Simulation summary

Formula, System, Method, Remark, ¹⁷O Fermi contact term [MHz], Anisotropic ¹⁷O hyperfine coupling constant b (A∥ = a + 2b) [MHz], ¹⁷O NQCC [MHz], Quadrupolar asymmetry parameter η_Q, net unpaired spin inside the atomic Voronoi polyhedron [electrons], Spin-up minus spin-down s occupation in the atom's PAW sphere [electrons]
β-Ga2O3, "N-for-O substitution paired with a vacant O site, charge 0, spin 1/2, on the O site with 3 Ga at a mean 1.91 Å and the O site with 4 Ga at a mean 2.01 Å, about Cs symmetry, nucleus: O with 3 Ga at 1.84 to 1.96 Å, 3.52 Å from the atom with the most spin, mean of 2 alike", HSE, this charge is never the stable one, -12.3, -1.77, 5.92, 0.32, 0.015, 0.001